DFT results

Y2Co4Si3P in #99 (+1% uniaxial strain along [110]) was studied in PET-OMat-S (machine-learned potential), where its energy difference ΔE with respect to the unstrained lattice equals 0.967 meV atom⁻¹ and its longitudinal stress in uniaxial tension (+) or compression (−) equals 2.074 GPa.
L12 SnNi3 in #221 was studied in HSE06 hybrid DFT, where its heat of formation equals -0.18 eV atom⁻¹. In experiments on SnNi3 (LT, P63/mmc), the formation enthalpy is -99.6 kJ/mol (298 K, nominal composition Ni0.74Sn0.26, tin solution calorimetry).